{"compound": "AlAs₆GaIn₄", "space_group": "P3m1, No. 156", "method": "GGA-PBEsol", "remark": "doubtful", "C44 [GPa]": 23.81, "Poisson's ratio from the Hill-averaged bulk and shear moduli": 0.299, "calculated Vickers hardness (empirical relation) [GPa]": 4.141, "longitudinal sound velocity vl (polycrystalline) [km s⁻¹]": 4.258, "transverse sound velocity vt of the polycrystalline aggregate [km s⁻¹]": 2.279, "elastic Debye temperature θD [K]": 254.7}